Hf2Ir2La (I4/mmm), neutral La self-interstitial (La(i)), 25-atom cell | r2SCAN | largest shift of a host atom 0.632 Å
calcite-type TiBO3 (R-3c), neutral N interstitial, 40-atom cell | r2SCAN | largest shift of a host atom 2.081 Å
Ge3RuSr (P6_3/mmc), neutral Ge self-interstitial (Ge(i)), 30-atom cell | r2SCAN | largest shift of a host atom 1.123 Å
AgAu5Si (P4/mmm), neutral Ag self-interstitial (Ag(i)), 28-atom cell | r2SCAN | largest shift of a host atom 0.220 Å
CoH3Lu (Cmcm), neutral H monovacancy (V(H)) (4-fold site), 30-atom cell | r2SCAN | largest shift of a host atom 0.087 Å
Bi4InSe7 (P-3m1), neutral In self-interstitial (In(i)), 36-atom cell | r2SCAN+D3(BJ) | largest shift of a host atom 0.505 Å
Al2GaN2P (P3m1), neutral P self-interstitial (P(i)), 24-atom cell | r2SCAN | largest shift of a host atom 0.807 Å
IMo3Se3 (R-3), neutral Mo self-interstitial (Mo(i)), 28-atom cell | r2SCAN | largest shift of a host atom 0.266 Å
Cu4Pt3 (R3), neutral B in an interstitial position (B(i)), 28-atom cell | r2SCAN | largest shift of a host atom 0.119 Å
LaY3As4 (Cmmm), neutral La interstitial, 32-atom cell | r2SCAN | largest shift of a host atom 2.458 Å
BiCl6Cu2K (P-1), neutral Ar in an interstitial position (Ar(i)), 30-atom cell | r2SCAN | largest shift of a host atom 0.960 Å
Ni2Pt3Y (P6/mmm), neutral H in an interstitial position (H(i)), 36-atom cell | r2SCAN | largest shift of a host atom 0.094 Å
Ag12GaZn3 (P4/mmm), neutral C in an interstitial position (C(i)), 32-atom cell | r2SCAN | largest shift of a host atom 0.232 Å
X2-scandium oxyorthosilicate, neutral Si self-interstitial (Si(i)), 32-atom cell | r2SCAN | largest shift of a host atom 0.720 Å
CaCl6CsMn (C2), neutral Cs self-interstitial (Cs(i)), 27-atom cell | r2SCAN | largest shift of a host atom 0.532 Å
Ca2CoTeO6 (P21/c), neutral O vacancy (site 1 of 3), 40-atom cell | HSE06 | largest shift of a host atom 0.180 Å
Co7Ge2Si2 (P-6m2), neutral Ge self-interstitial (Ge(i)), 33-atom cell | r2SCAN | largest shift of a host atom 2.226 Å
CaO4Ru (I4_1/amd), neutral H in an interstitial position (H(i)), 48-atom cell | HSE06 | largest shift of a host atom 0.475 Å
BaBiO6Os (P312), neutral O monovacancy (V(O)), 27-atom cell | r2SCAN | largest shift of a host atom 0.830 Å
AlCu6Zn (P-6m2), neutral C in an interstitial position (C(i)), 24-atom cell | r2SCAN | largest shift of a host atom 0.119 Å
GeIO6Rb (P312), neutral Ge self-interstitial (Ge(i)), 27-atom cell | HSE06 | largest shift of a host atom 2.287 Å
S2Sb6Te7 (P-1), neutral S self-interstitial (S(i)), 30-atom cell | rVV10 | largest shift of a host atom 0.844 Å
Hf3Mg3Zr (P6_3/m), neutral Zr self-interstitial (Zr(i)), 28-atom cell | r2SCAN | largest shift of a host atom 2.343 Å
CsF6HgSc (P312), neutral Kr in an interstitial position (Kr(i)), 27-atom cell | r2SCAN | largest shift of a host atom 4.450 Å